Simulation summary

Q: What does HSE06-D3(BJ)//r2SCAN+rVV10 give for the reaction SiH2Cl2(g) → SiH2Cl* + Cl* (dissociative adsorption) at two bonded surface atoms (bare Si and bare Si) on Si(110) surface with its remaining dangling bonds terminated by H (1.25 nm² cell) (remark: r2SCAN+rVV10 missed its lab check on barriers)?
A: The activation barrier relative to the adsorbed state is 0.03 eV, the saddle-point energy relative to the separated reactants is -0.50 eV, the reverse activation barrier E_a(rev) is 1.96 eV and the max(E_j − E_i) over all states i and later states j of the reaction path is 0.03 eV.

Q: What does r2SCAN+rVV10 give for one Sn adatom on free-standing monolayer h-BN carrying a single Stone-Wales defect (where it lands from below) (remark: this method missed its lab check; the atom heals the defect)?
A: The vertical displacement from the sheet midplane, upward positive is -2.72 Å.

Task: estimate the rev-vdW-DF2 result for the AlH2Br/Mo(110) adsorption system (remark: some starts fell apart, so it may be short-lived).
Answer: ΔE_ZPE upon adsorption 0.04 eV, net atoms-in-molecules (AIM) charge of the adsorbate -0.28 e, adsorption-induced work function shift Δφ for a surface area of 1.12 nm² per adsorbate 0.41 eV and largest harmonic frequency of the adsorbed species 1476 cm-1

Task: estimate the r2SCAN+rVV10 result for polar orthorhombic (Pca21) HfO2 with Ce on 6.25% of the cation sites (clamped to the polar phase's (001) plane at +2% biaxial strain, in its own lowest orientation, one quasi-random Hf30Ce2O64 cell) (remark: not checked against measurements).
Answer: energy referenced to the polar Pca21 film -13.0 meV per formula unit

Task: estimate the r2SCAN+rVV10 result for the reaction Si-O + H2 → Si-H + H-O of one molecule with one Si-O bond in porous organosilicate glass (SiCOH) with two methyl groups to three Si (modelled as Si27C18O45H54) (at the bond with the lowest transition state found) (remark: barely checked against measurements; the glass is a bond-switching model; probably about 0.2 eV too low, to judge by coupled cluster on molecules).
Answer: transition-state energy above the molecule's lowest state beside the bond 2.42 eV

Task: estimate the PBEsol result for yttrium–cerium co-doped tetragonal ZrO2 (P42/nmc), on 12.5% and 6.25% of cation sites respectively, with 3.12% of O sites vacant as compensation (stress-free, one quasi-random Zr26Y4Ce2O62 cell) (remark: not checked against measurements).
Answer: calculated electronic band gap (counting any defect levels) 2.11 eV

Task: estimate the harmonic transition-state theory on RPBE//rev-vdW-DF2 result for decomposition of adsorbed Al(CH3)3Cl to adsorbed Al(CH3)2Cl and adsorbed CH3 on the Rh(111) surface (remark: a pose with a barely broken bond is lower; an earlier saddle may be higher).
Answer: log10 of the rate constant of the forward reaction in s⁻¹ at 200 °C 12.0, log10 of the rate constant of the forward reaction in s⁻¹ at 300 °C 12.2 and log10 of the rate constant of the forward reaction in s⁻¹ at 400 °C 12.3

Q: What does PBEsol give for wurtzite AlN co-doped with Mg (16.7% of cation sites) and Ta (8.33% of cation sites) ((0001) film at -3% biaxial strain, one quasi-random Al36Mg8Ta4N48 cell, lowest unconstrained path found for polarization reversal in 48 formula units) (remark: not checked against measurements)?
A: The activation barrier for ferroelectric switching is 89.9 meV per formula unit.